CsRb2CdF5 [Immm] by r2SCAN -> electron density-of-states effective mass 0.50 m₀, effective density of states in the conduction band at 300 K 8.9e+18 cm⁻³, energy separation to the next conduction band 2.00 eV, m<sub>h</sub> 2.0 m₀, hole density-of-states effective mass 8.8 m₀, N<sub>V</sub> (300 K) 6.5e+20 cm⁻³
CuPdY<sub>2</sub> [P2<sub>1</sub>/m] by r2SCAN -> hyperbolic bandwidth 0.00 eV, absorptive part ε<sub>2</sub> of the interband dielectric function averaged from 800 to 2500 nm 37
GeHfTi [I4/mmm] by r2SCAN -> N(E<sub>F</sub>) with SOC 0.52 per eV per atom
ordered MnCoGe<sub>0.25</sub>Si<sub>0.75</sub> [Pm] by r2SCAN -> zz component of the Ge electric-field-gradient tensor in its principal axis system 6.71 ×10²¹ V/m², (V<sub>xx</sub> − V<sub>yy</sub>)/V<sub>zz</sub> at the Ge site 0.26, modulus of the germanium nuclear quadrupole coupling e²Qq/h 31.8 MHz, highest NQR transition frequency for Ge 5.28 MHz
ordered ZrFeIrGa<sub>0.5</sub>Al<sub>0.5</sub> [P-4m2] by r2SCAN -> Zr 4d partial density of states at the Fermi level per eV per Zr atom 0.21, Fe 3d partial density of states at the Fermi level per eV per Fe atom 0.60, Ir 5d partial density of states at the Fermi level per eV per Ir atom 0.27, Ga 4s partial density of states at the Fermi level per eV per Ga atom 0.023, Ga 4p partial density of states at the Fermi level per eV per Ga atom 0.18, Al 3p partial density of states at the Fermi level per eV per Al atom 0.23
AlNi<sub>16</sub>Y<sub>2</sub> [R3m] by r2SCAN -> Drude plasma frequency 2.88 eV, Fermi velocity v<sub>F</sub> (rms) 1.95 ×10⁵ m/s, resistivity–mean free path product (ρλ) 16.4 ×10⁻¹⁶ Ω m², lowest Drude plasma frequency 2.68 eV, maximum plasma energy ħω_p 2.97 eV, resistivity–mean free path product along the best axis 15.5 ×10⁻¹⁶ Ω m²
Cs<sub>2</sub>Te<sub>3</sub>U [C2/m] by HSE06 -> computed minimum vertical gap between the valence and conduction bands 1.93 eV
C<sub>13</sub>H<sub>15</sub>NOS<sub>2</sub> [P2<sub>1</sub>] by r2SCAN+rVV10 -> E<sub>hull</sub> 151 meV atom⁻¹, cohesive energy E<sub>c</sub> 4.77 eV per atom, calculated density 1.44 g/cm^3